DFT results

HISS run on As vacancy in the interfacial region between Al2O3 and the Ga-terminated GaAs(001) substrate, d = 4.7 Å from interface 1 on the GaAs side, upper GaAs (001) face with cation termination contacting Al2O3, 4×Ga coordination (remark: one site in one model; a metastable level in HSE06; the defect moves or rebonds away from this site; the same calculation in HSE06 missed its lab check) finished: defect transition level (-1/-2) above E_V of GaAs = 1.30 eV, defect transition level (-2/-3) above E_V of GaAs = 0.73 eV
HSE06 run on near-interface V_Ga at HfO2/GaAs(110), d = 7.1 Å from interface 2 into GaAs, bottom (110) face of GaAs facing HfO2, 4-fold As coordination (remark: one site in one model; a metastable level; this method missed its lab check) finished: defect transition level (-1/-2) above E_V of GaAs = 0.35 eV, E_c − E(-1/-2), GaAs = 0.90 eV, -1/-2 CTL referenced to the VBM of amorphous HfO2 = 3.54 eV, E_c − E(-1/-2), amorphous HfO2 = 2.02 eV